Simulation summary

When a substrate-free Hf0.5Zr0.5O2 film 8 cation layers thick, cut parallel to the (-101) plane of the monoclinic P21/c crystal (Hf and Zr occupying alternate planes, -1.5% equibiaxial strain, adsorbate-free) is calculated with one-shot HSE06 on r2SCAN+rVV10 orbitals and geometries (remark: not checked against measurements; the k-mesh can miss a band edge), the mean ionization potential (IP) of the top and bottom surfaces is 7.42 eV, the Eea averaged over the two sides is 2.04 eV and the calculated energy band gap (counting any surface states) is 5.37 eV.

We ran r2SCAN+rVV10 on a free-standing (100) film of 6 cation layers cut from monoclinic (P21/c) ZrO2 (with 1 HCl taken up on each face per 28 Å² cell) (remark: not checked against measurements; sensitive to the arrangement of H; the k-mesh can miss a band edge) and found that its mean ionization potential (IP) of the top and bottom surfaces is 8.30 eV, its Eea averaged over the two sides is 4.44 eV and its calculated energy band gap (counting any surface states) is 3.86 eV.

We ran r2SCAN+rVV10 on a free-standing (001) film of 8 cation layers cut from non-polar orthorhombic (Pbcn) HfO2 (indexed on a 4.9 × 5.7 × 5.2 Å cell, bare) (remark: the same calculation in HSE06 missed its lab check; the k-mesh can miss a band edge) and found that its IP (bulk VBM, average of both sides) is 7.67 eV.